Computed values

Compound	Space group	System	Functional	Remark	Electron work function [eV]	measured
NiRhYB2C	I-4m2, No. 119	(100) facet, t_film = 7.2 Å	DFT (LDA)	-	4.46	-
Zn5Sc4Ca	P4/mmm, No. 123	(101) facet, t_film = 9.9 Å	DFT-HSE06	-	3.43	-
Ru2MoHf3	P4/mmm, No. 123	(110) facet, t_film = 6.8 Å	optB88-vdW	-	4.81	-
L12 Rh3Ta	-	(111) facet, t_film = 13.3 Å	vdW-DF3-opt1	-	5.20	-
NbSe2I2	-	neutral niobium vacancy in a sheet, periodic cell with 30 atoms	vdW-DF-cx	doubtful	5.07	-
Ag2Au2La	I4/mmm, No. 139	(100) facet, t_film = 6.0 Å	DFT-r2SCAN	-	3.53	-
C40 TiSi2	P6222	(11-20) surface, 3.9 Å film	DFT-r2SCAN	-	3.79	TiSi2 (Fddd): work function = 4 eV (approximate mid-value of reported values)
BiIn2Te	Cmcm, No. 63	(001) facet, t_film = 9.2 Å	DFT-PBEsol	-	4.29	-
Fe4MoTa	P-3m1, No. 164	(10-10) facet, t_film = 8.1 Å	DFT-r2SCAN	doubtful	4.41	-
InZnZr4C2	P-6m2, No. 187	(11-20) facet, t_film = 5.0 Å	r2SCAN+D3(BJ)	-	3.31	-
Pt3VS2Se6	-	substitutional rhodium impurity at the platinum site (site 3 of 3) in a sheet, dopant: Rh, 16.7%	DFT-PBEsol	-	5.18	-
Pd2AsTe	P-6m2	(11-20) surface, 9.9 Å film	DFT-r2SCAN	-	4.89	-
Al6CuPt3	P3m1, No. 156	(11-20) facet, t_film = 8.4 Å	optB88-vdW	-	4.76	-
Al2HfSc4	R-3m, No. 166	(10-11) facet, t_film = 8.2 Å	DFT-r2SCAN	-	2.87	-
AuScCaTe3	P2_1/m, No. 11	(100) facet, t_film = 7.8 Å	DFT-PBEsol	doubtful	4.49	-
Ni6YGe6	P6/mmm, No. 191	(10-11) facet, t_film = 3.8 Å	DFT-HSE06	-	4.36	-